Cd₂ZnTe₃(010) surface [No. 9], thickness t = 13.5 Å | vdW-DF2 | calculated band-gap energy 1.1 eV
Ti3TaSn2 [P-3m1], (10-10) surface, 8.1 Å film | r²SCAN | calculated band-gap energy 0.0 eV
Hf₃Nb₂C₃N₂(001) surface [No. 139], thickness t = 11.3 Å | HSE06 | calculated band-gap energy 0.0 eV
Nb₂Te [No. 129], two-dimensional crystal, 2-layer | r²SCAN+D3(BJ)-ATM | calculated band-gap energy 0.0 eV
EuCuGa3 [I4mm], (100) surface, 8.4 Å film | HSE06 (remark: not the ground state) | calculated band-gap energy 0.0 eV
C15 NbCo₂ | HISS | calculated band-gap energy 0.0 eV [expt.: band gap = 0 eV (MgCu2 type, a metal, no gap)]
MgPd₃P, (010) slab, slab thickness of about 8 Å, surface indexed in the ordered cell | r²SCAN | calculated band-gap energy 0.0 eV
SmCo₂Ge₂ [No. 139] | PBEsol | calculated band-gap energy 0.0 eV
Au₆Sn₂Bi(001) surface [No. 15], thickness t = 7.0 Å | PBEsol | calculated band-gap energy 0.0 eV
TmHg(110) surface [No. 221], thickness t = 5.2 Å | optPBE-vdW | calculated band-gap energy 0.0 eV
Co₂Pt₂NiRh₂ [No. 6] | r²SCAN | calculated band-gap energy 0.0 eV
LaGa₃Al [No. 107] | HSE06 | calculated band-gap energy 0.0 eV
NiAu₈ [No. 139] | PBEsol+SOC | calculated band-gap energy 0.0 eV
AuGaTe₂ [No. 72], two-dimensional crystal, 1L nanosheet | HSE06+D3(BJ) | calculated band-gap energy 1.9 eV
NbMnIrAl(110) surface [No. 216], thickness t = 4.3 Å | PBEsol+SOC | calculated band-gap energy 0.0 eV
MoVTe₄ [No. 8], two-dimensional crystal, 3-layer | mBEEF | calculated band-gap energy 0.0 eV
HfCo2Al5 [I4/mmm], (100) surface, 3.9 Å film | HSE06 | calculated band-gap energy 0.0 eV
Zr₂NiZn₃, (101̄0) slab, slab thickness of about 9 Å, surface indexed in the ordered cell | HSE12 | calculated band-gap energy 0.0 eV
Hf4Rh3Zn [I4/mmm], (100) surface, 9.2 Å film | r²SCAN+SOC | calculated band-gap energy 0.0 eV
RuCo₃(101̄0) surface [No. 164], thickness t = 4.4 Å | HSEsol | calculated band-gap energy 0.0 eV
ZrRhCuSi₂(100) surface [No. 119], thickness t = 7.5 Å | BLYP | calculated band-gap energy 0.0 eV
InGaTe3 [P21/c] | PBEsol | calculated band-gap energy 0.5 eV
CrPS3Te [C2/m], sheet, 2 layers | HISS | calculated band-gap energy 1.9 eV
Sc₂CuGa₃(112̄0) surface [No. 156], thickness t = 6.3 Å | HISS | calculated band-gap energy 0.0 eV